Calculated properties

Compound & Symmetry & Functional & Calculated smallest direct gap [eV] \\
\hline
NaBaSF & P4/nmm & DFT-HSE06 & 4.352 \\